Q: What does r2SCAN give for cubic KNaPtH6 (F-43m)?
A: The formation energy is -0.44 eV/atom.

Q: What does r2SCAN give for cubic perovskite SrGeO3?
A: The formation energy is -2.44 eV/atom.